Computed values

| Formula | Case | Theory | Remark | Result |
|---|---|---|---|---|
| shorted metal-ferroelectric-metal structure of Pca2_1 Hf0.5Zr0.5O2(001) with Mo(110) as top and bottom electrodes | 8 cation planes thick, ordered alloy, bcc Mo strained to fit the film, abrupt single-domain model, polarization counted from cubic fluorite, with 1/6 O added for each outermost cation at its top interface, polarized away from the top interface, at the interface that the polarization points toward | r²SCAN+rVV10 | not checked against measurements | areal density of contacts from the film's O to the electrode's Mo 11.4 per nm²; shortest length of contacts from the film's O to the electrode's Mo 2.12 Å; mean length of contacts from the film's O to the electrode's Mo 2.18 Å; areal density of contacts from the film's Zr to the electrode's Mo 13.9 per nm²; shortest length of contacts from the film's Zr to the electrode's Mo 2.79 Å; mean length of contacts from the film's Zr to the electrode's Mo 3.18 Å |
| tetragonal-phase (P4mm) PbZr0.5Ti0.5O3(001) with MoO2-terminated SrMoO3(001) top and bottom contacts shorted together | 17 cation planes thick, ending in PbO, ordered alloy, cubic perovskite SrMoO3 strained to fit the film, abrupt single-domain model, at the interface that the polarization points toward | r²SCAN+rVV10 | not checked against measurements | areal density of contacts from the film's O to the electrode's Mo 6.3 per nm²; shortest length of contacts from the film's O to the electrode's Mo 2.09 Å; mean length of contacts from the film's O to the electrode's Mo 2.12 Å; areal density of contacts from the film's Pb to the electrode's Mo 25.2 per nm²; shortest length of contacts from the film's Pb to the electrode's Mo 3.32 Å; mean length of contacts from the film's Pb to the electrode's Mo 3.33 Å |
| a shorted capacitor of polar (Pca21) ZrO2 (001) between Mo(110) electrodes | 4 cation planes thick, bcc Mo strained to fit the film, abrupt single-domain model, polarization counted from cubic fluorite, polarity named as it started, at the interface that the polarization points toward | r²SCAN+rVV10 | not checked against measurements; the film didn't stay uniform, so its phase and any polarization are only the starting ones; the film reconstructed here | areal density of contacts from the film's O to the electrode's Mo 11.3 per nm²; shortest length of contacts from the film's O to the electrode's Mo 2.11 Å; mean length of contacts from the film's O to the electrode's Mo 2.18 Å; areal density of contacts from the film's Zr to the electrode's Mo 26.3 per nm²; shortest length of contacts from the film's Zr to the electrode's Mo 2.78 Å; mean length of contacts from the film's Zr to the electrode's Mo 3.23 Å |
| tetragonal-phase (P4mm) KNbO3(001) with MoO2-terminated SrMoO3(001) top and bottom contacts shorted together | 17 cation planes thick, ending in KO, cubic perovskite SrMoO3 strained to fit the film, abrupt single-domain model, at the interface that the polarization points toward | r²SCAN+rVV10 | not checked against measurements | areal density of contacts from the film's O to the electrode's Mo 6.3 per nm²; shortest length of contacts from the film's O to the electrode's Mo 1.99 Å; mean length of contacts from the film's O to the electrode's Mo 1.99 Å; areal density of contacts from the film's K to the electrode's O 25.4 per nm²; shortest length of contacts from the film's K to the electrode's O 2.84 Å; mean length of contacts from the film's K to the electrode's O 2.84 Å |